DFT results

According to r2SCAN+rVV10//rev-vdW-DF2, NH3 on CoSi(100) with mixed Co/Si termination (1.17 nm² cell) (remark: not checked against measurements; the slab's lower magnetic state isn't used) has a mean adsorption energy per adsorbate at 0.9 per nm² (negative values mean binding) of -1.38 eV, a mean adsorption energy per adsorbate at 3.4 per nm² (negative values mean binding) of -1.19 eV and a mean adsorption energy per adsorbate at 5.1 per nm² (negative values mean binding) of -1.05 eV.